First-principles data

monoclinic NaVH2P2O8 (C2/c, #15) / r2SCAN+U / energy of formation: -2.26 eV/atom
BaCr2Nb2O11 (C2) / r2SCAN+U / distance to the next valence band of its spin: 0.00 eV
monoclinic UNa2K2S4 (C2/m, #12) / r2SCAN+rVV10 / nearest neighbours (U–S): 2.69 Å / nearest neighbours (Na–S): 2.70 Å / nearest neighbours (K–S): 3.11 Å
monoclinic TaCa2Na3Se6 (C2/m, #12) / r2SCAN+rVV10 / hole mass (along a): 0.54 m_e / hole mass (along b): 0.63 m_e / hole mass (normal to the ab plane): 2.4 m_e